Simulation summary

With rVV10, we obtain for alpha-O (space group C2/m) (uniaxial strain ∥ [010]: -1%) (remark: doubtful: a reported test of magnetic order or of stability may not show what is said of it) a net magnetization of 1.00 μB per atom.
Calculations on AsKSn (space group P63mc) (under biaxial strain of +1% in the (10-10) plane) with DFT (LDA) yield a CBM effective mass of 0.09 m₀.
With PBE0, we obtain for KHBr2 (space group I4/mcm) (+4.5% shear strain between [001] and [100]) a calculated direct gap Eg,dir of 6.174 eV.
With DFT-PBEsol, we obtain for NbO8Ti2V (space group Cmm2) (in the VHf2NbO8 lattice) a net magnetization of 0.17 μB per atom.
With DFT-PBEsol, we obtain for Hf2S2Se4V (space group P-3m1) (remark: doubtful: it includes the strain energy of another functional's geometry) a ΔHf of -1.22 eV atom⁻¹.
With BEEF-vdW, we obtain for Cd2S3Sn (space group P-3m1) a bulk modulus B0 of 62 GPa.
With optB86b-vdW, we obtain for CoCu5 (space group P2/m) (remark: doubtful: it includes the strain energy of another functional's geometry) a ΔHf of 0.08 eV atom⁻¹.
With DFT-HSE06, we obtain for LaO12Sc2Y5 (space group P1) an onset of the high-absorption region (α ≥ 10/μm) of 6.436 eV, an optical reflectivity at a wavelength of 589 nm of 10.16 %, a refractive index n (λ = 589 nm) of 1.936, a k (589 nm) of 0.000, a refractive index n (λ = 193 nm) of 2.647 and a k (193 nm) of 0.137.
Calculations on Fe5Ni4Si3 (space group C2/m) with DFT-HSE06 (remark: doubtful: it includes the strain energy of another functional's geometry) yield a ΔHf of -0.19 eV atom⁻¹.
Calculations on BrClO2Tl2 (space group Pmm2) with MACE-MPA-0+D3(BJ) (machine-learned potential) yield a G_VRH of 13.11 GPa, an E_Hill of 32.87 GPa and a Poisson's ratio νH in the Hill approximation of 0.253.
With DFT-HSE06, we obtain for Ca6O7STa (space group F-43m) (remark: doubtful: it includes the strain energy of another functional's geometry) a ΔHf of -2.72 eV atom⁻¹.
Calculations on SbAs3Se6 (space group P21/m) (+1.6% uniaxial strain along [100]) with rev-vdW-DF2 yield a CBM effective mass of 0.19 m₀.
Calculations on AsLiNa2Se4 (space group I-4) with DFT-HSE06 yield a calculated bandgap energy of 1.99 eV.
Calculations on Mg3TaSe4 (space group Cmmm) with DFT-r2SCAN yield a calculated density of 5.998 g cm⁻³, a nearest-neighbor distance averaged over all atoms of 2.688 Å, a unit cell dimension a of 7.881 Å, a length of lattice vector b of 10.92 Å, a c-axis lattice parameter of 3.665 Å and a mean Se-site bond distance (CN = 6) of 2.704 Å.
Calculations on GePd3Si2Ti3 (space group P-6) with DFT (LDA) yield an atomic volume of 14.4 Å³/atom.
Calculations on NbSbTi (space group P4/nmm) with DFT-HSE06 yield a N(E) within ~0.2 eV of EF of 0.355 states/eV per atom.